DFT results

compound & space group & case & functional & surface formation energy [J/m²] \\
\hline
AuThN & No. 129 & (001)-oriented surface & r2SCAN+rVV10 & 0.88 \\
Li$_8$HgCd$_3$Cl$_{16}$ & No. 12 & (001)-oriented surface & r2SCAN+rVV10 & 0.14 \\
BaAg2As2 & I4/mmm & (001) surface & GGA-PBE & 0.48 \\
PdTl$_2$ & No. 140 & (110)-oriented surface & GGA-PBE & 0.40 \\
NaHf$_4$P$_5$ & No. 194 & (0001)-oriented surface & r²SCAN & 0.68 \\
Hf$_2$Ga & No. 140 & (101)-oriented surface & r2SCAN+rVV10 & 2.22 \\
Ba$_2$AuAl & No. 38 & (013)-oriented surface & r²SCAN & 0.54 \\
zinc blende GeSi & No. 216 & (210)-oriented surface & r2SCAN+rVV10 & 1.51 \\